Calculated properties

When the (01-15) surface of LaInPO in R-3m (ending in O over In, from the bulk band edges) is calculated with r2SCAN meta-GGA, the ionization energy is 4.14 eV.

When an O dopant on an As site (OAs) in AsBe2P3Si2 in No. 5 is calculated with r2SCAN with HSE06 band edges, the trap level Et − Ev (0/+) is 1.34 eV, the trap depth Ec − Et (0/+) is 0.34 eV, the trap level Et − Ev (−/0) is 1.45 eV and the trap depth Ec − Et (−/0) is 0.23 eV.

When a (10-1)-oriented surface of Ba2Se4Si in No. 11 (terminated by Ba over Se, from the bulk band edges) is calculated with HSE06 hybrid DFT, the ionization energy is 4.63 eV.

When the Zn–vacancy complex (ZnGa–VGa) in wurtzite gallium nitride is calculated with r2SCAN meta-GGA (remark: Zn_Ga–v_Ga(+1) can rearrange into a lower defect; the host may rearrange around Zn_Ga–v_Ga(+1); Zn_Ga–v_Ga(0) can rearrange into a lower defect; the host may rearrange around Zn_Ga–v_Ga(0); Zn_Ga–v_Ga can rearrange into a lower defect), the trap level Et − Ev (0/+) is 0.63 eV.

When the (101) surface of MnCu3 in I4/mmm (ending in half a plane of Cu over Mn) is calculated with r2SCAN meta-GGA, the work function Φ is 4.13 eV.

We ran r2SCAN with HSE06 band edges on the P interstitial (P(i)) in beta-silicon nitride and found that its photoluminescence linewidth at 300 K for recombination of a valence-band hole with the defect in charge state -1 is 0.63 eV.

When a (0001)-oriented surface of La2MgO6V in No. 148 (terminated by half a layer of Mg over LaO3, from the bulk band edges) is calculated with HSE06 hybrid DFT, the ionization energy is 3.96 eV.

We ran r2SCAN+rVV10 on a (001)-oriented surface of cesium copper tribromide (CsCuBr3) in No. 20 (terminated by half a layer of CsBr over Br) and found that its outward relaxation of surface Cs atoms relative to the slab center is -0.09 Å and its outward relaxation of surface Br atoms relative to the slab center is -0.10 Å.